Calculated properties

| compound | case | theory | local moment on the solute [μB] | change in the total moment from the defect [μB] |
|---|---|---|---|---|
| elemental silver | vacancy–Cr complex (V_Ag–Cr_Ag), in the lowest form on its migration path | RPBE | 4.0 | 4.6 |
| fcc cobalt metal | Zr on a lattice site (Zr_Co) | RPBE | -0.4 | -4.6 |